DFT results

## single Cu adatom on the Al_0.75Zr_0.25 top layer of Al(111)
transition-state theory on r²SCAN+rVV10 results
remark: not checked against measurements; the adatom is metastable, as it's lower once it enters or rearranges the surface; the added element's arrangement is assumed; only a scale, as the barrier is under 3 kT
surface-diffusion hop rate per path, lowest-barrier direction, 400 °C: 2.7e+11 s⁻¹

## Mg adatom on Ir(100)
transition-state theory on PBEsol with r²SCAN+rVV10's prefactor results
remark: the same calculation in r2SCAN+rVV10 missed its lab check on barriers
surface-diffusion hop rate per path, lowest-barrier direction, 25 °C: 120 s⁻¹
surface-diffusion hop rate per path, lowest-barrier direction, 100 °C: 16000 s⁻¹
surface-diffusion hop rate per path, lowest-barrier direction, 250 °C: 4.4e+06 s⁻¹
surface-diffusion hop rate per path, lowest-barrier direction, 400 °C: 1e+08 s⁻¹

## single Cu atom adsorbed on Pt(111) at a biaxial strain of −3%
transition-state theory on r²SCAN+rVV10 results
remark: not checked against measurements; the program warned about an electronic state
surface-diffusion hop rate per path, lowest-barrier direction, 25 °C: 5e+09 s⁻¹
surface-diffusion hop rate per path, lowest-barrier direction, 100 °C: 1.7e+10 s⁻¹
surface-diffusion hop rate per path, lowest-barrier direction, 250 °C: 7.2e+10 s⁻¹

## single Cr adatom on bare CoSi2(111), ending in a Si-Co-Si trilayer
transition-state theory on rev-vdW-DF2 with r²SCAN+rVV10's prefactor results
remark: the same calculation in r2SCAN+rVV10 missed its lab check on barriers; functionals disagree on its spin
surface-diffusion hop rate per path, lowest-barrier direction, 25 °C: 1.8e-09 s⁻¹
surface-diffusion hop rate per path, lowest-barrier direction, 100 °C: 4.1e-05 s⁻¹
surface-diffusion hop rate per path, lowest-barrier direction, 250 °C: 3.7 s⁻¹
surface-diffusion hop rate per path, lowest-barrier direction, 400 °C: 2100 s⁻¹

## single Bi atom adsorbed on Ru(0001) with a monolayer of H in the fcc hollow sites
transition-state theory on rev-vdW-DF2 results
remark: the same calculation in r2SCAN+rVV10 missed its lab check on barriers; the prefactor is assumed, and may be tenfold off
surface-diffusion hop rate per path, lowest-barrier direction, 25 °C: 0.0013 s⁻¹
surface-diffusion hop rate per path, lowest-barrier direction, 100 °C: 2.3 s⁻¹
surface-diffusion hop rate per path, lowest-barrier direction, 250 °C: 13000 s⁻¹
surface-diffusion hop rate per path, lowest-barrier direction, 400 °C: 1.6e+06 s⁻¹

## single Al atom adsorbed on W(110) at a biaxial strain of −1.5%
transition-state theory on r²SCAN+rVV10 results
remark: not checked against measurements
surface-diffusion hop rate per path, lowest-barrier direction, 25 °C: 620 s⁻¹
surface-diffusion hop rate per path, lowest-barrier direction, 100 °C: 61000 s⁻¹
surface-diffusion hop rate per path, lowest-barrier direction, 250 °C: 1.1e+07 s⁻¹
surface-diffusion hop rate per path, lowest-barrier direction, 400 °C: 2.1e+08 s⁻¹

## a single Ta adatom on Rh(111) under 1.5% of biaxial compression
transition-state theory on r²SCAN+rVV10 with PBEsol's prefactor results
remark: not checked against measurements; the slab's magnetism may be an artefact
surface-diffusion hop rate per path, lowest-barrier direction, 25 °C: 600000 s⁻¹
surface-diffusion hop rate per path, lowest-barrier direction, 100 °C: 1.3e+07 s⁻¹
surface-diffusion hop rate per path, lowest-barrier direction, 250 °C: 4.1e+08 s⁻¹
surface-diffusion hop rate per path, lowest-barrier direction, 400 °C: 2.8e+09 s⁻¹

## single adsorbed titanium atom on (110)-oriented copper strained 3% in biaxial tension
transition-state theory on RPBE with r²SCAN+rVV10's prefactor results
remark: not checked against measurements; the adatom is metastable, as it's lower once it enters or rearranges the surface
surface-diffusion hop rate per path, lowest-barrier direction, 25 °C: 7.5e+09 s⁻¹
surface-diffusion hop rate per path, lowest-barrier direction, 100 °C: 2.4e+10 s⁻¹
surface-diffusion hop rate per path, lowest-barrier direction, 250 °C: 9.1e+10 s⁻¹